| Crystal | Symmetry | Case | Method | Result |
|---|---|---|---|---|
| rhombohedral AgAu2RhSc4 | #166 | (10-10) facet, 4.1 Å slab | r²SCAN+SOC | WF 3.23 eV |
| monoclinic Sn3O4 | #14 | point defect Br(O) (site 1 of 2), 1 out of 16 | r²SCAN+D3(BJ) | a-axis lattice constant 8.138 Å; b lattice parameter 4.989 Å; cell parameter along the c axis 5.894 Å; average bond length at the dopant site (3 nearest neighbors) 2.703 Å; relative change in volume per atom 4.715 % |
| AlZr3C2 MAX phase | - | point defect O(C), O doping level: 25% | r²SCAN-L | N(E) within ~0.4 eV of EF 0.367 states/eV per atom |
| orthorhombic La2OSe2 | #36 | - | r²SCAN+rVV10 | electron effective mass m* 0.61 m_e |
| orthorhombic HgSr2P2 | #36 | - | DD-PBE0 | theoretical widest gap in the density of states around EF 0.958 eV; theoretical energy of the lowest unoccupied state relative to the highest occupied state 0.958 eV |
| orthorhombic Rh2MgSi | #63 | (001) facet, 14.0 Å slab | HISS | theoretical VBM–CBM gap 0.00 eV |
| hexagonal AlZnLa3S7 | #173 | point defect Ca(La), 1 out of 12 | HSE | energy of substitution 3.29 eV |
| Nb7Ru | I4/mmm | - | WC | theoretical VBM–CBM gap 0.00 eV |